[DFT-r2SCAN] (10-10) PbY3N2 surface (P6_3/mmc): work function φ = 2.83 eV
[DFT-r2SCAN] (3 0 1) Zr4NiCu surface (I422), non-spin-polarized: work function φ = 3.57 eV
[DFT-r2SCAN] Zr4BN3 (R-3m), (01-18) surface: work function φ = 2.93 eV
[DFT-r2SCAN] (1 1 0) FeCoB surface (Fmmm): work function φ = 4.22 eV
[DFT-r2SCAN] CaCu3Ga2 (Cmmm), (221) surface: work function φ = 3.77 eV
[DFT-r2SCAN] (1 1 0) Ba4Bi3O10 surface (I4/mmm): work function φ = 4.46 eV
[DFT-PBEsol] (1 3 1) LaNiSi2 surface (Cmcm), non-spin-polarized: work function φ = 3.60 eV
[DFT-r2SCAN] Y2AlGe3 (Pnma), (101) surface: work function φ = 3.15 eV
[DFT-r2SCAN] Lu2Mo2C3 (C2/m), (10-1) surface: work function φ = 4.17 eV
[DFT-r2SCAN] (10-11) ScFeCo2 surface (R-3m): work function φ = 3.34 eV
[DFT-r2SCAN] (11-20) NiAs-type PdSb surface: work function φ = 4.75 eV
[DFT-r2SCAN] (3 1 0) ordered ScSe0.8S0.2 surface (I4/m): work function φ = 3.06 eV